compound & space group & theory & result \\
\hline
AlTl4F7 & C2/m, no. 12 & r2SCAN+rVV10 shifted to the HSE06 gap & static index of refraction (electronic only) 1.89; electronic dielectric constant 3.57; n at 589 nm 1.95; Δn (long-wavelength limit) 0.135; double refraction for 589 nm light 0.165; Abbe number 20 \\
LaY2Mg3Ir2Pd & Amm2 & DFT (r2SCAN) & reflectance at 450 nm 56 %; reflectance at 550 nm 54 %; reflectance at 633 nm 58 %; reflectance at 650 nm 58 % \\
IrCoLa2O6 & P2_1/c, no. 14 & r2SCAN+U & magnetic moment per atom 0.40 μB per atom \\
LaIn3Cl6 & P21/c & r2SCAN+rVV10 & La 5d electron count per atom (filled states) 1.5; La 4f electron count per atom (filled states) 0.2; band center ε_4f − E_VBM of occupied La states -2.22 eV; In 5s electron count per atom (filled states) 1.9; band center ε_5s − E_VBM of occupied In states -1.97 eV; In 5p electron count per atom (filled states) 0.8 \\